DFT results

With r²SCAN+rVV10, we obtain for the reaction O-H* + O-Cu(hfac)* → (O)2Cu* + Hhfac (later ligand exchange; following O-H* + Cu(hfac)2 → O-Cu(hfac)* + Hhfac; the grafted Cu is bonded to one O and one OH of the surface) on amorphous SiO2 with 4.1 OH per nm² (1.45 nm² cell) (remark: one patch of a glass that a learned potential made) a d(H–O) at the TS (bond formed) of 0.98 Å, a d(Cu–O) at the TS (bond formed) of 1.89 Å, a TS bond length of the O–H bond that is cleaved of 2.21 Å, a transition-state interatomic distance of the Cu–O bond broken in the reaction, smaller of two values of 2.00 Å, a R(Cu-O) in the transition-state geometry, longer of the two bonds broken of 3.27 Å and a lower bound on the imaginary frequency of the transition state of 391 cm-1.